InGa₃N₂As₂ (P-4m2) by HSE06 (remark: doubtful: it includes the strain energy of another functional's geometry) -> formation energy -0.13 eV per atom
TiWSi₂O₈ (Imm2), 1 + 1 superlattice by PBEsol -> calculated band gap 0.00 eV
zinc thiogallate (ZnGa₂S₄) (P-42m) by HSE06 -> volume 20.9 Å³ per atom
Ba₂Ag₄Zn₂SiGe (Pmm2), 1 + 1 superlattice by HSE06 -> formation energy -0.19 eV per atom